First-principles data

Within DFT (r2SCAN), MgZr₂ScRu₂ [I4mm] is found to have a density of states within about 0.4 eV of the Fermi level of 0.571 states/eV per atom and an energy of mixing from MgSc3Ru2 and MgZr3Ru2 in the P4/mmm structure of -8.026 meV/atom.